DFT results

amorphous phase of In-Ga-Zn-O with 3:1:1 cation stoichiometry, In atom (neighbours O at 2.06, 2.13, 2.13, 2.14 and 2.23 Å; nearest metal In at 3.14 Å; 2.22 Å from the defect) at an O vacancy (charge +2; the missing O was bonded to 2 In and 1 Ga; nearest metals Ga at 2.1 Å, In at 2.2 Å, In at 2.3 Å, In at 3.1 Å and Zn at 3.4 Å) by LAK on r2SCAN geometries (remark: such values missed their lab check, which had only other elements; a learned potential made the glass) => quadrupole coupling C_Q of ¹¹⁵In 291 MHz, field-gradient asymmetry η 0.74
zinc interstitial near the heterointerface of an amorphous Al2O3 film on amorphous InGa3Zn2O8, 1.6 Å into the amorphous Al2O3 from interface 2, bonded to 4 O at charge +2, Fermi level at the VBM of amorphous InGa3Zn2O8, against hcp Zn by r²SCAN (remark: one site in one model; not checked against measurements) => formation energy (charge +2) -4.36 eV
sphalerite-type CdTe, Rh dopant on a Cd site by r2SCAN+rVV10 (remark: the spin is unsure) => unpaired electrons (charge +2) 1, unpaired electrons (charge 0) 3, unpaired electrons (charge -1) 2, local moment on the Rh atom (charge +2, in its PAW sphere) 0.58 μB, local moment on the Rh atom (charge 0, in its PAW sphere) 1.68 μB, local moment on the Rh atom (charge -1, in its PAW sphere) 1.30 μB
first transition state in the aqueous oxidation of the Si-Si bond of Si(OH)F-Si on an edge of a ten-atom cage cut from silicon and capped with H, as on a (100) face (a cluster model of silicon) by H2O2 with HF, 3 further explicit waters, etchant at 1 mol/L, its parts already together, multistep oxidation; at this point: Si-O forms and H transfer by ωB97M-V/SMD//B3LYP-D4 => Si-Si Wiberg bond order (bond to the leaving group) 0.92, intrinsic atomic orbital charge on the central Si 1.11 e, intrinsic atomic orbital charge on the leaving Si -0.01 e, Si-O Wiberg bond order (forming bond) 0.21
InGaZnO4 (amorphous, quench rate = 3 K/ps), O atom (bonded to 1 In, 1 Ga and 2 Zn; 3.12 Å from the defect) at an O vacancy holding one H (charge -1; as H on metal; the missing O was bonded to 1 In, 1 Ga and 2 Zn; nearest metals Zn at 1.3 Å, Ga at 1.9 Å, Zn at 1.9 Å, In at 2.6 Å and Ga at 3.2 Å) by r²SCAN (remark: such values missed their lab check; a learned potential made the glass; it may ionize in a larger cell; metals trap two of the electrons, and in HSE06 such forms are almost never as stable as charge +1) => quadrupole coupling C_Q of ¹⁷O -1.40 MHz, field-gradient asymmetry η 0.49
F diffusion into the Rh(100) surface, 1.7 F atoms/nm², from its most stable site on the surface to that 2.15 to 4.3 Å deep by RPBE on rescaled rev-vdW-DF2 geometries (remark: not checked against measurements; the saddle leads to a state with a displaced host atom) => overall barrier (without zero-point energy) 5.29 eV
hexagonal La2O3 (P-3m1, #164), Si dopant on a La site, charge 0, spin 1/2, about Cs symmetry, nucleus: La with 7 O at 2.35 to 2.76 Å, 4.06 Å from the atom with the most spin, mean of 2 alike by PBEsol on HSE06 geometries (remark: hardly checked against measurements for such a metal; this charge is never the stable one; probably depends on the cell's size; the orbital term is left out, and may be large; the isotropic part lacks core polarization) => isotropic ¹³⁹La hyperfine coupling a 14.4 MHz, axial ¹³⁹La hyperfine coupling b (A∥ = a + 2b) -0.23 MHz
(100)-oriented Si0.5Ge0.5 with a bare surface (tilted dimers, p(2×2) superstructure), Cl atom (bonded to Si of the surface) of reacted SiCl4 (split into Cl3Si (on Ge) and Cl (on Si)), coverage 0.82 per nm² by HSE06 ΔSCF on r2SCAN+rVV10 geometries (remark: not checked against measurements; one random arrangement of the alloy; other products may be lower) => core-level Cl 2p3/2 binding-energy shift (relative to Cl bonded to Si in gaseous SiCl4) -2.91 eV
amorphous In-Ga-Zn oxide (In:Ga:Zn = 1:4:1), Ga atom (bonded to 4 O; 4.00 Å from the defect) at an O vacancy (charge +2; the missing O was bonded to 3 Ga; nearest metals Ga at 1.7 Å, Ga at 2.3 Å, Ga at 2.3 Å, Ga at 3.4 Å and Ga at 3.6 Å) by HSE06 on r2SCAN geometries (remark: such values missed their lab check; a learned potential made the glass) => quadrupole coupling C_Q of ⁷¹Ga 13.2 MHz
IrO2 (P42/mnm), Cl trapped at a vacancy of O, Cl next to 3 Ir and 5 O, including the vacancy's formation, Cl taken from HCl with release of H2, removed O referred to the pure element by PBEsol on rescaled r2SCAN geometries (remark: not checked against measurements) => solution energy (without zero-point energy) 4.04 eV, solution energy (with zero-point energy from r2SCAN) 4.07 eV
oxygen-vacancy–sulfur complex near the interface of an amorphous HfO2 film on amorphous In2O3, 2.4 Å into the amorphous In2O3 from interface 1 by r²SCAN (remark: one site in one model; a lower structure may be missing; includes a wider rearrangement of the stack; not checked against measurements) => binding energy (positive if bound) relative to a free S atom (charge +2 before and after) 1.83 eV
interstitial oxygen just below the ruthenium (10-10) surface, the most weakly bound atom of an adsorbed layer of 4.3 O atoms/nm² (3 per cell), with the others left on the surface, most stable site 2.15 to 4.3 Å deep by RPBE on rescaled rev-vdW-DF2 geometries (remark: the same calculation in rev-vdW-DF2 missed its lab check on pure metals) => energy relative to O on the surface 3.86 eV
HI on Ir(111) with 7.8 preadsorbed CO per nm², 1.03 nm² cell by rev-vdW-DF2 (remark: the layer rearranges into a higher form than its reference, and a lower one may exist; an adsorbed state may be short-lived) => net Bader charge on the adsorbate 0.30 e, work function change on adsorption -0.50 eV, highest harmonic wavenumber of the adsorbate 1994 cm-1
pristine Ta(110), C atom (bonded to 3 H and C) of intact adsorbed acetic acid, coverage 0.81 per nm² by r2SCAN ΔSCF on r2SCAN+rVV10 geometries (remark: not checked against measurements; at best metastable, as a reacted form is lower) => core-level C 1s binding-energy shift (relative to C bonded to 3 H and C in gaseous AcOH, after adding the adsorbate-free surface's work function) -1.23 eV, initial-state part of the C 1s shift (relative to C bonded to 3 H and C in gaseous AcOH, after adding the adsorbate-free surface's work function) 1.16 eV, final-state (screening) part of the C 1s shift (relative to C bonded to 3 H and C in gaseous AcOH, after adding the adsorbate-free surface's work function) -2.39 eV
BeSe (F-43m, #216), mode I cleavage on (100), cut between atomic planes 1.29 Å apart, with Se outermost on one side and Be on the other by PBEsol on rescaled r2SCAN geometries (remark: not checked against measurements) => peak traction (in rigid separation, estimated at r2SCAN's peak opening) 32.0 GPa
CH3 on Mo(110) with 3.6 preadsorbed PF3 per nm², 1.12 nm² cell by optB88-vdW//rev-vdW-DF2 (remark: the same calculation in rev-vdW-DF2 missed its lab check on clean surfaces) => adsorption energy (negative if bound) -2.69 eV, change in adsorption energy from the clean surface (positive if weaker) -0.11 eV
amorphous indium gallium oxide with an atomic In:Ga ratio of 2:1, O atom (bonded to 2 In and 2 Ga; 3.87 Å from the defect) at an O vacancy holding one H (charge -1; as H on metal; the missing O was bonded to 4 In; nearest metals In at 2.1 Å, In at 2.2 Å, In at 2.3 Å, In at 2.4 Å and Ga at 2.7 Å) by HSE06 on r2SCAN geometries (remark: such values missed their lab check; a learned potential made the glass; it may ionize in a larger cell; metals trap two of the electrons, and in HSE06 such forms are almost never as stable as charge +1) => quadrupole coupling C_Q of ¹⁷O 3.53 MHz
bare Si(100), with buckled dimers (p(2×2)), Si atom (in Cl3Si; bonded to 3 Cl, and to Si of the surface) of the adsorbed product of the step SiCl3* → SiCl2* + Cl* (earlier: Si2Cl6 dissociates at its bond to SiCl3; SiCl3 = trichlorosilyl), coverage 0.85 per nm² by PBEsol ΔSCF on r2SCAN+rVV10 geometries (remark: not checked against measurements; the product may have lower forms) => core-level Si 2p3/2 binding-energy shift (relative to Si bonded to 3 Cl and Si in gaseous Si2Cl6) -1.89 eV
near-interface Si dangling bond with two O and one Si back-bonds at SiO2 on Si(110), 1.4 Å into the amorphous SiO2 from interface 1, total charge 0, reaction: Si-F + H2O → Si-OH + HF by HSE06 + transition-state theory with a kT/h prefactor (remark: one path at one site in one model; a route with other bond changes is lower; the products have a lower arrangement; not checked against measurements) => log10 of the zero-point-corrected reverse rate per second (at 125 °C) 4.5, log10 of the zero-point-corrected reverse rate per second (at 400 °C) 8.1
monoclinic ZrO2, Sc dopant on a Zr site by HSE06 => distance from the Sc atom to its nearest neighbour, O (charge +1) 2.07 Å, displacement of the Sc atom from the lattice site (charge +1) 0.21 Å
sapphire (Al2O3), complex formed by a Mg dopant on an Al site and a Zr dopant on an Al site, charge +1, spin 1/2, about C1 symmetry, nucleus: Mg with 6 O at 1.89 to 2.37 Å, part of the defect, 2.37 Å from the atom with the most spin by PBEsol on HSE06 geometries (remark: the isotropic part lacks core polarization) => isotropic ²⁵Mg hyperfine coupling a 1.07 MHz, axial ²⁵Mg hyperfine coupling b (A∥ = a + 2b) -0.29 MHz
amorphous In-Ga-Zn oxide (In:Ga:Zn = 3:1:2), In atom (bonded to 6 O; 3.73 Å from the defect) at an O vacancy holding one H (charge -1; as H on metal; the missing O was bonded to 3 In and 1 Ga; nearest metals In at 2.0 Å, Ga at 2.1 Å, In at 2.2 Å, In at 2.2 Å and Zn at 3.3 Å) by r²SCAN (remark: such values missed their lab check, which had only other elements; a learned potential made the glass; it may ionize in a larger cell; metals trap two of the electrons, and in HSE06 such forms are almost never as stable as charge +1) => quadrupole coupling C_Q of ¹¹⁵In -408 MHz, field-gradient asymmetry η 0.73
MgZnO2 (Pmc21), Re on Mg's site, an ordered alloy by HSE06 => distance from the Re atom to its nearest neighbour, O (charge +1) 1.87 Å, displacement of the Re atom from the lattice site (charge +1) 0.45 Å, distance from the Re atom to its nearest neighbour, O (charge 0) 1.85 Å, displacement of the Re atom from the lattice site (charge 0) 0.46 Å
HfO2:La,V (3.12 and 3.12 cat%, respectively) in the monoclinic P21/c phase, stress-free, one quasi-random Hf30LaVO64 cell by HSE06 (remark: not checked against measurements) => shortest edge of the pseudocubic cell 5.143 Å, middle edge of the pseudocubic cell 5.166 Å, longest edge of the pseudocubic cell 5.343 Å